When CaNb₂O₆ [#225] is calculated with G0W0@r2SCAN, the calculated G₀W₀ quasiparticle band gap is 3.00 eV.

We ran r2SCAN+U on Ba2La4CuPtO10 [Cmmm] (remark: the magnetic order is undecided) and found that its largest local moment is 0.63 μB, its saturation magnetic polarisation J_s is 0.04 T and its magnetic energy difference ΔE = E_other − E_FM (lowest-energy other order) is 0.0 meV per magnetic atom.

When BaInPb [#194] is calculated with r2SCAN+rVV10, the shear modulus of elasticity is 22 GPa and the Young's modulus (Y) is 54 GPa.

When Mo₂MnB₂ [#127] is calculated with r²SCAN, the energy cost of the most favourable interchange of two atoms of different species is 1.43 eV.

When La2BiMn6Rh7O24 [R-3] is calculated with HSE06, the largest local moment is 3.29 μB, the saturation magnetic polarisation J_s is 0.00 T and the magnetic energy difference ΔE = E_other − E_FM (lowest-energy other order) is -15 meV per magnetic atom.

When hübnerite (MnWO₄) is calculated with r2SCAN+rVV10, the calculated energy gap is 1.81 eV.

We ran r²SCAN on Lu₃Hg₅Tl (101̄0) [#193] (remark: on the LuHg2 side of (10−10), next to Hg and Lu) and found that its r²SCAN co-adsorption energy of adjacent H₂ fragments is -0.54 eV.

When CuGeAsTe [#31] is calculated with r²SCAN, the mass per unit volume is 5.78 g/cc, the energy relative to competing phases is 16 meV/atom, the cohesion energy is 3.31 eV/atom and the Fermi-level density of states is 0.14 per eV per atom.